DFT (PBE) gives Ge₂N₂O in #36 (+1% biaxial strain in the (001) plane, other dimensions held) a mean electron effective mass of 0.31 m_e.
DFT (PBEsol) gives low cristobalite (silica) (at 3 GPa) a mean electron effective mass of 0.49 m_e. In experiments on SiO2 (amorphous), the electron mass is 0.5 m_e (film, tunnelling effective mass, thermally grown thin oxide, Fowler-Nordheim tunnelling).
DFT (PBE) gives ScInO3 in R32 a mean electron effective mass of 0.35 m_e.
r²SCAN+D3(BJ) predicts that indium(I) iodide (InI) in #63 (+0.8% uniaxial strain along [010]) has a mean electron effective mass of 0.25 m_e.
DFT (r2SCAN) gives CaGa₂GeO₆ in #148 (at 3 GPa) a mean electron effective mass of 0.37 m_e.
PBE+U predicts that Ba₂TiSnO₆ in #123 (at 16 GPa) has a mean electron effective mass of 0.40 m_e.
DFT (PBE) gives K₆S₂HCl in #5 a mean electron effective mass of 0.71 m_e.
DFT (PBE) gives Li2SiO3 in Cmc21 (-0.8% biaxial strain in the (100) plane) a mean electron effective mass of 0.57 m_e.
rev-vdW-DF2 gives Pd3P2S8 in P-3m1 (+1.5% uniaxial strain along [1-100]) a mean electron effective mass of 1.01 m_e.
DFT (PBE) predicts that K₃TaNb₂O₉ in #8 (+2% biaxial strain in the (100) plane) has a mean electron effective mass of 0.64 m_e.
BLYP predicts that Sr₄PtO₆ in #167 (+2% uniaxial strain along [1-100]) (remark: doubtful) has a mean electron effective mass of 2.20 m_e.
WC gives Ga₂GeSiO₇ in #8 a mean electron effective mass of 0.31 m_e.
DFT (PBE) gives CsTlAs₂F₁₂ in #2 (-3.6% biaxial strain in the (001) plane) a mean electron effective mass of 1.02 m_e.
DFT-LDA predicts that InGaAl2Se6 in Cm has a mean electron effective mass of 0.20 m_e.
revPBE gives ordered Sn₀.₂₅Si₀.₇₅O₂ in #143 a mean electron effective mass of 0.78 m_e.
mBJ predicts that B₂NAs in #187 has a mean electron effective mass of 0.15 m_e.
DFT (r2SCAN) predicts that BaCaTiZrO₆ in #216 has a mean electron effective mass of 0.64 m_e.
DFT-LDA gives ordered Cd₀.₅Zn₀.₅S in #156 (+1% biaxial strain in the (0001) plane) a mean electron effective mass of 0.14 m_e.
DFT (r2SCAN) gives Ga5In3N8 in P3m1 a mean electron effective mass of 0.11 m_e.
mBJ gives jadeite (NaAlSi2O6) in C2/c (-0.75% biaxial strain in the (001) plane) a mean electron effective mass of 0.49 m_e.
rSCAN gives lonsdaleite (carbon) in #194 (at 8 GPa) a mean electron effective mass of 0.37 m_e. In experiments on C (diamond, Fd-3m) at ambient pressure, the electron mass is 0.386 m_e (single crystal, conductivity, time-resolved cyclotron resonance).
DFT-LDA gives SnSi₅C₆ in #156 a mean electron effective mass of 0.45 m_e.
DFT (PBEsol) predicts that NaLaGe₂O₆ in #121 has a mean electron effective mass of 0.35 m_e.
DFT (PBE) gives AgScF₄ in #166 a mean electron effective mass of 0.66 m_e.